Calculated properties

DFT (r2SCAN) gives an O atom (neighbours Ga at 1.79 Å (which has 4 O), In at 2.10 Å (5 O), In at 2.21 Å (5 O); 2.0 Å from the defect) at an O vacancy holding one H (charge -1; as H on metal; the missing O was bonded to 1 In, 1 Ga and 1 Zn; nearest metals Ga at 1.8 Å, Zn at 2.1 Å, In at 2.3 Å, Zn at 2.9 Å and Zn at 3.2 Å) in low-density amorphous InGaZnO4 (5.24 g/cm³) (remark: not checked against measurements; a learned potential made the glass; it may ionize in a larger cell; metals trap two of the electrons, and in HSE06 such forms are almost never as stable as charge +1; without the cell's charged background, about 0.2 eV higher per unit of positive charge; with the core hole its sign may differ) an initial-state contribution to the O 1s binding energy shift from the average over O atoms in the defect-free film of -0.14 eV and a defect-induced initial-state shift in the O 1s binding energy of the same atom of -0.81 eV.